Calculated properties

B8 Fe1 Mn1 (space group P2/m)
functional: LDA
net spin moment: 0.04 μB per atom

Fe2 Ga1 In1 O6 (space group P-3m1), -0.75% biaxial strain in the (10-10) plane
functional: PBE
net spin moment: 0.53 μB per atom